CdHgSTe in R3m, -1.5% biaxial strain in the (0001) plane by PBE → lattice constant a 4.396 angstrom, c 22.11 angstrom, mass density 6.365 g/cc, average nearest-neighbour interatomic distance 2.636 angstrom, smallest first-neighbour distance of sulfur 2.543 angstrom, longest S–X distance (X = first-shell neighbor) 2.661 angstrom